Computed values

A neutral Si vacancy (next to 5 Si, 1 V and 4 W) in VW4Si10 in Fmmm (45-atom cell) was studied in rev-vdW-DF2, where its electronic DOS in a window of about ±0.4 eV centered on the Fermi energy equals 0.334 states/eV per atom. Fe at the Co position in Ta9Co2S6 in P-62m (site fraction 1/4) was studied in HSE06, where its energy of substitution equals 0.9 eV.